Simulation summary

Within r²SCAN, YZrCo6B4 in Pmmm is found to have a N(EF) of 0.22 per eV per atom.